Simulation summary

Task: estimate the DFT (r2SCAN) result for YIrGe2 (Immm).
Answer: volume 18.9 Å³/atom